Computed values

Crystal & Symmetry & Case & Functional & Result \\
\hline
ScW2Fe9 & R-3m & neutral W vacancy, 36-atom cell & GGA-PBEsol & average outward relaxation of the first-neighbor shell around the defect -0.020 Å; maximum host-atom displacement Δr$_{max}$ 0.100 Å \\
monoclinic Au$_2$HgSSeSiTe$_2$ & Cm, #8 & - & PET-OMat-S (machine-learned potential) & formation energy -0.1 eV per atom \\